Simulation summary

* monoclinic hafnium(IV) oxide, (Liᵢ + Sc_Hf) complex, charge +1, spin 1/2, about C1 symmetry, nucleus: O with 3 Hf at 2.03 to 2.18 Å, 2.79 Å from the atom with the most spin: HSE06 (remark: the sign means little, as η is near 1) electric quadrupole interaction constant eQV_zz/h of O-17 1.29 MHz, ηQ 1
* zinc-blende GaAs (space group F-43m), N on As's site next to Se on As's site, charge +1, Cs symmetry, local vibrational mode: the 2nd highest of 3: r²SCAN isotopic shift in harmonic frequency on replacing the defect's ¹⁴N with ¹⁵N -14.2 cm-1
* W substitution for Cu at the (112)[1-10] symmetric tilt GB in CuAl₂ (θ phase), substituting for Cu 1.5 Å from the boundary plane, one solute atom per 0.83 nm²: r²SCAN (remark: not checked against measurements) E_seg vs. substitutional solute in bulk CuAl₂ (E_seg < 0: segregation favored) -0.83 eV
* Cu (space group Fm-3m), ordered alloy with Mn on 1 of 16 Cu sites, neutral Cu15Mn cell of symmetry Im-3m, in tension along [110], other stresses relaxed: PBEsol (remark: not checked against measurements; earlier instabilities weren't tested) ideal tensile strength (first maximum of the true stress) 5.39 GPa, engineering strain corresponding to the ideal tensile strength 7.5 %, change in ideal tensile strength relative to the pure host -5.0 %
* short-circuited metal-insulator-metal stack (metal: Pt(111), insulator: wurtzite Al₀.₆₇Sc₀.₃₃N(0001)), 8 cation planes thick, ordered alloy with zigzag chains of the rarer cation, fcc Pt strained to fit the film, abrupt single-domain model, polarized from bottom to top, with one N vacancy in the layer of cation plane 7 from the bottom, one per 55 Å², neutral cell, planes counted from the interface that the polarization points away from: r2SCAN+rVV10 (remark: not checked against measurements) local density of states at the Fermi energy in cation plane 1 0.020 per eV per cation, local density of states at the Fermi energy in cation plane 2 0.0028 per eV per cation, local density of states at the Fermi energy in cation plane 3 0.00033 per eV per cation, local density of states at the Fermi energy in cation plane 4 8.2e-05 per eV per cation, local density of states at the Fermi energy in cation plane 5 0.00017 per eV per cation, local density of states at the Fermi energy in cation plane 6 0.0011 per eV per cation
* Al3Sc (space group Pm-3m), Br trapped at a vacancy of Al: r2SCAN+rVV10 on rescaled r2SCAN geometries (remark: not checked against measurements) log₁₀(N_vac/N_host) for a trapped Br fraction of 0.5 at T = 100 °C -51.3, log₁₀(N_vac/N_host) for a trapped Br fraction of 0.5 at T = 400 °C -28.5, log₁₀(N_vac/N_host) for a trapped Br fraction of 0.5 at T = 800 °C -17.9
* Ru substituting for Si at the coincidence interface of Si-terminated CoSi₂(111) with two sheets of graphene, one solute atom per 1.10 nm², matched at 3:7 surface cells, rotated by 10.9°, graphene strained by 0.1% and 0.1%: r2SCAN+rVV10 (remark: not checked against measurements; an idealized interface, with no sites tried inside the graphene; the solute relaxes over 1 Å off that site) energy change on moving the solute from a substitutional site in bulk CoSi₂ to the most stable segregation site -0.67 eV
* α-cristobalite SiO2(101) with 4.9 single silanols per nm², reaction O-H* + Co(acac)3 → O-Co(acac)2* + Hacac (first ligand exchange), 1.63 nm² cell: r2SCAN+rVV10 (remark: not checked against measurements) E_ads before reaction (negative = bound) -1.44 eV, reaction energy ΔE, separated reactants → separated products 0.40 eV, pre-desorption reaction energy, from separated reactants to adsorbed products -1.11 eV, E_des (product) 1.51 eV
* the gas-phase ligand exchange GaF3 + GeH4 → GaHF2 + GeH3F: ωB97M-V//ωB97X-D3(BJ) (remark: not checked against measurements) enthalpy of the singlet transition state relative to the separated reactants at 298 K 22.4 kJ mol⁻¹
* non-crystalline In-Zn oxide of metal composition In:Zn = 1:3, Zn atom (bonded to 4 O at 1.93 to 2.08 Å), defect-free, quenched sample 5: LAK on r2SCAN geometries (remark: such values missed their lab check; a learned potential made the glass) ⁶⁷Zn NQCC (C_Q) 33.6 MHz
* 4H-SiC (space group P63mc), Ca on Si's site, 4H polytype, charge -1, spin 1/2, on the quasi-cubic site of Si, about Cs symmetry, nucleus: Si with 4 C at 1.86 to 1.90 Å, 1.86 Å from the atom with the most spin, mean of 3 alike: r2SCAN on HSE06 geometries (remark: the isotropic part lacks core polarization) isotropic hyperfine interaction with the ²⁹Si nucleus 25.7 MHz, ²⁹Si anisotropic hyperfine parameter b (with A∥ = a + 2b) 0.52 MHz
* β-Si3N4(0001) with 6.0 NH2 and 6.0 NH per nm², Sb atom (in C4H10O2Sb; bonded to 2 O, and to N of the surface) of the adsorbed product of the step N-H* + Sb(OEt)3 → N-Sb(OEt)2* + EtOH, coverage 0.67 per nm²: r2SCAN ΔSCF on r2SCAN+rVV10 geometries (remark: its lab check passed, but had no case like this; its calibration, in a metal, may not carry over; the product may have lower forms; less sure, as electrons probably drifted into a level that the hole pulls down) Sb 3d5/2 core-level binding energy (CLBE, from the surface's pre-adsorption vacuum level, aligned to one measured peak) 534.04 eV